Computed values

reaction Ru(hfac)2* + O* → Ru(CF3C(O)CC(CF3)O)(hfac)* + OH* on Ru(0001), hfac: hexafluoroacetylacetonate
functional: rev-vdW-DF2
remark: this method missed its lab check
Ea relative to separately adsorbed reactants: 2.08 eV